Ni5Ag (P4/mmm) / BLYP / computed energy gap 0.00 eV
Pb3Hg2SeTe4 (R-3m) / DFT (LDA) / computed energy gap 0.00 eV
CoCuSn2 (P-3m1) / HISS / computed energy gap 0.00 eV
Al3B2P3As2 (R3m), -0.75% biaxial strain in the (0001) plane / hybrid DFT (HSE06) / computed energy gap 0.96 eV
AgSbSe2 (silver antimony selenide) (Pnma) / v2-sregTM / computed energy gap 1.08 eV; vs experiment: AgSbSe2 (Fm-3m): band gap = 0.58 eV (298 K)
CuCdAlS3 (Cm) / WC / computed energy gap 0.55 eV
SiSn (R-3m), +0.5% uniaxial strain along [0001] / hybrid DFT (HSE06) / computed energy gap 0.00 eV
InBiO4 (Cmmm), (001) biaxial strain, ε = +0.75% / HISS / computed energy gap 2.13 eV
Hf2GeN4 (I-42d), +2.4% uniaxial deformation along [001], cell otherwise fixed / DFT (r2SCAN) / computed energy gap 2.22 eV
In2GaNSb2 (P3m1), -1.5% biaxial strain in the (11-20) plane / HSEsol / computed energy gap 0.00 eV
MgO (magnesium oxide) (P4_2/mnm) / hybrid DFT (HSE06) / computed energy gap 5.12 eV; vs experiment: MgO (Fm-3m): band gap = 7.7 eV (direct, optical)
MgLaAg2 (Fm-3m) / OFR2 / computed energy gap 0.00 eV
Sn5Ge2Pb3 (Imm2) / HISS / computed energy gap 0.00 eV
InSi5 (P4/mmm), cell parameters taken from InAl5 / hybrid DFT (HSE06) / computed energy gap 0.00 eV
H4PbNCl3 (R3), shear strain of +2.25% between the [1-100] and [0001] directions / r²SCAN+SOC / computed energy gap 2.07 eV
InGaNAs (R3m), (0001) biaxial strain, ε = -1% / hybrid DFT (HSE06) / computed energy gap 0.00 eV
Y4SbS3 (Cmmm) / HISS / computed energy gap 0.00 eV
BaCN2 (barium cyanamide) (C2/m) / hybrid DFT (HSE06) / computed energy gap 4.09 eV
zinc-blende MgSe (F-43m) / GW (G0W0 from r²SCAN) / computed energy gap 4.49 eV; vs experiment: band gap = 4.05 eV (zinc blende, 300 K)
In3Al3Sb2As4 (P3m1) / revM11 / computed energy gap 4.88 eV
HfZrZnAg (P4mm), cell parameters taken from HfZrAuAg / hybrid DFT (HSE06) / computed energy gap 0.00 eV
BiSbSiO5 (Cm) / GW (G0W0 from PBEsol) / computed energy gap 3.75 eV
BaCaAs2 (P-6m2), +2% uniaxial strain along [1-100], other dimensions held / hybrid DFT (HSE06) / computed energy gap 0.54 eV
Zr3Ge (Pm-3m), cell parameters taken from Ti3Ge / hybrid DFT (HSE06) / computed energy gap 0.00 eV; vs experiment: unstrained Zr3Ge (tP32 (Ti3P), P42/n): band gap = 0 eV (a metal, no gap)
ZnTl2Se4 (I-42m) / LC-ωPBE / computed energy gap 4.87 eV
InGaS2 (I4/mcm), on the lattice of InAlS2 / DFT-PBEsol / computed energy gap 0.00 eV
GeF4 (germanium tetrafluoride) (I-43m) / PBEsol+D3 / computed energy gap 5.03 eV
SrIn4Bi2 (C2/m) / hybrid DFT (HSE06) / computed energy gap 0.00 eV
TaAlSi (P3212) / DFT (r2SCAN) / computed energy gap 0.00 eV
LiCu2VSeS3 (Cm) / hybrid DFT (HSE06) / computed energy gap 1.87 eV
ordered Sn0.6Ge0.4 (Imm2) / DFT-PBEsol / computed energy gap 0.00 eV
CsO (cesium peroxide) (Cmce), +1.5% axial strain in the [010] direction / GLLB-SC / computed energy gap 5.06 eV